When the gas-phase ion-pair formation e⁻ + GaCl(NH3) → GaCl⁻ + NH3⁺ + e⁻ is calculated with PBE0-D3(BJ)//ωB97X-D3(BJ) (remark: not checked against measurements), the thermodynamic threshold energy at 0 K is 10.16 eV. We ran PBE0-D3(BJ)//ωB97X-D3(BJ) on dissociative electron attachment to gas-phase BFBr yielding BBr⁻ + F (remark: not checked against measurements) and found that its thermodynamic threshold energy at 0 K is 5.30 eV. We ran ωB97M-V//ωB97X-D3(BJ) on the gas-phase dissociative electron attachment e⁻ + c-C4F7 → C4F6⁻ (SMILES FC1(F)[C]C(F)(F)C1(F)F) + F (parent molecule: heptafluorocyclobutyl radical) (remark: not checked against measurements) and found that its thermodynamic threshold energy at 0 K is 2.18 eV. We ran B2GP-PLYP-D3(BJ)//ωB97X-D3(BJ) on the gas-phase dissociative ionization e⁻ + InMe(NH2)2 → In(NH2)2⁺ + CH3 + 2 e⁻ (remark: not checked against measurements) and found that its thermodynamic threshold energy at 0 K is 9.33 eV. When the gas-phase dissociative ionization e⁻ + SH(NEtMe) → SH + NEtMe⁺ (rearranged) + 2 e⁻ is calculated with CCSD(T)//ωB97X-D3(BJ) (remark: not checked against measurements), the thermodynamic threshold energy at 0 K is 7.72 eV. We ran r2SCAN-D4//ωB97X-D3(BJ) on the polar dissociation of an isolated ReOF5 molecule to ReF5⁺ and O⁻ by electron impact (remark: not checked against measurements) and found that its thermodynamic threshold energy at 0 K is 13.97 eV. When the polar dissociation of an isolated RuOI molecule to RuI⁺ and O⁻ by electron impact is calculated with CCSD(T)//ωB97X-D3(BJ) (remark: not checked against measurements; some of this molecule's thresholds have a large triples correction; a ground state's spin is unsure), the thermodynamic threshold energy at 0 K is 11.16 eV. We ran PBE0-D3(BJ)//ωB97X-D3(BJ) on the gas-phase reaction e + Al(OH)2 → OH⁺ + Al(OH) + 2e (remark: not checked against measurements) and found that its thermodynamic threshold energy at 0 K is 16.31 eV. When the gas-phase dissociative electron attachment e⁻ + AlMe2(iPr) → AlMe2 + iPr⁻ is calculated with B2GP-PLYP-D3(BJ)//ωB97X-D3(BJ) (remark: not checked against measurements), the thermodynamic threshold energy at 0 K is 3.34 eV. We ran PBE0-D3(BJ)//ωB97X-D3(BJ) on the gas-phase dissociative ionization e⁻ + TaCl3(OtBu) → TaCl3⁺ + OtBu + 2 e⁻ (remark: not checked against measurements) and found that its thermodynamic threshold energy at 0 K is 12.17 eV. When electron-impact dissociative attachment of SeHBr gas forming SeH and Br⁻ is calculated with PBE0-D3(BJ)//ωB97X-D3(BJ) (remark: not checked against measurements), the thermodynamic threshold energy at 0 K is -1.11 eV. When the gas-phase dissociative ionization e⁻ + Zn(CH2SiMe3)Cl → Zn(CH2SiMe3) + Cl⁺ + 2 e⁻ is calculated with B2GP-PLYP-D3(BJ)//ωB97X-D3(BJ) (remark: not checked against measurements), the thermodynamic threshold energy at 0 K is 17.50 eV.